First-principles data

HISS predicts that an O vacancy in amorphous In-Si oxide (In:Si = 14:1) (remark: a learned potential made the glass; leaves out levels buried in the valence band; some of its traps are shallow in r2SCAN, and may ionise in a larger cell) has an inter-site standard deviation of the occupied defect-state Kohn-Sham eigenvalue, charge 0 of 0.59 eV.
HISS predicts that an O vacancy holding one H in amorphous In-Y oxide (In:Y = 5:1) (remark: a learned potential made the glass; not checked against measurements; leaves out levels buried in the valence band; some of its traps are shallow in r2SCAN, and may ionise in a larger cell) has an inter-site standard deviation of the occupied defect-state Kohn-Sham eigenvalue, charge -1 of 0.34 eV.
DD-PBE0 gives oxygen vacancy in amorphous mixed In–Nb oxide, metal ratio In:Nb = 5:1 (remark: a learned potential made the glass; leaves out levels buried in the valence band; some of its traps are shallow in r2SCAN, and may ionise in a larger cell) an inter-site standard deviation of the occupied defect-state Kohn-Sham eigenvalue, charge 0 of 0.36 eV.
HSE06 (relaxed in HSE06) predicts that an O vacancy holding one H in amorphous In-Ga-Sn oxide (In:Ga:Sn = 1:1:1) (remark: a learned potential made the glass; not checked against measurements; leaves out levels buried in the valence band; some of its traps are shallow in r2SCAN, and may ionise in a larger cell) has an inter-site standard deviation of the occupied defect-state Kohn-Sham eigenvalue, charge -1 of 0.45 eV.
HISS predicts that interstitial H in amorphous In-La oxide (In:La = 5:1) (remark: a learned potential made the glass; not checked against measurements; leaves out levels buried in the valence band; some of its traps are shallow in r2SCAN, and may ionise in a larger cell) has a σ over sites of the occupied KS defect-level energy (q = -1, OH beside two trapped electrons) of 0.39 eV.